Computed values

| Formula | Symmetry | System | Theory | Remark | Result |
|---|---|---|---|---|---|
| GeSiO$_{4}$ | P2$_{1}$, no. 4 | - | MS2 | doubtful: it includes the strain energy of another functional's geometry | E$_{form}$ -2.11 eV/atom |
| KAlMo$_{2}$O$_{8}$ | P$\bar{3}$m1, no. 164 | neutral Mo self-interstitial, supercell of 36 atoms | PBE | - | total spin magnetic moment of the cell 2 μ_B |